Simulation summary

Compound, System, Method, Remark, Result
clean Si(111)-2×2 with adatoms, "band of the Si-Ge stretch of GeH3 bonded to Si (mixed with the motion of the slab's own bonds; 2 modes per cell) at the reacting site after the step Ge2H6(g) → GeH3* + GeH3* (at an adatom and the nearest rest atom (bare Si and bare Si)), 1.5 nm² cell", r2SCAN+rVV10, "the product may have lower forms; less sure, as it couples to atoms that were held", harmonic wavenumber of the band's lowest mode 404 cm-1; harmonic wavenumber of the band's highest mode 435 cm-1
α-cristobalite SiO2(101) with 4.9 single silanols per nm², "band of the antisymmetric C-H stretch of CH3 bonded to Si (6 modes per cell) at the reacting site before the step O-SiMe3* + WF6 → O-WF5* + SiMe3F (earlier: SiMe3(NMe2) binds at O-H and loses NMe2 as HNMe2), 1.6 nm² cell", r2SCAN+rVV10, such values missed their lab check in r2SCAN+rVV10, harmonic wavenumber of the band's lowest mode 3089 cm-1; harmonic wavenumber of the band's highest mode 3098 cm-1; harmonic wavenumber (as seen by a field normal to the surface) 3097 cm-1; harmonic wavenumber (as seen by a field parallel to the surface) 3091 cm-1
bare Ir(111) surface, "band of the C-H stretch of CH3 bonded to N (the lower in wavenumber of 2 such; 2 modes per cell) at the reacting site after the step SiMe3* → SiMe2* + Me* (earlier: SiMe3(NMe2) dissociates at its bond to NMe2), supercell cross-section 1.0 nm²", r2SCAN+rVV10, such values missed their lab check in r2SCAN+rVV10; the product may have lower forms, harmonic wavenumber of the band's lowest mode 2837 cm-1; harmonic wavenumber of the band's highest mode 2851 cm-1
β-Si3N4(10-10) with 4.5 NH2/nm² and 4.5 NH/nm², "band of the rock of NH2 bonded to Si (6 modes per cell) at the reacting site before the step N-H* + HfCl4 → N-HfCl3* + HCl, supercell cross-section 1.3 nm²", r2SCAN+rVV10, such values missed their lab check in r2SCAN+rVV10, harmonic wavenumber of the band's lowest mode 926 cm-1; harmonic wavenumber of the band's highest mode 943 cm-1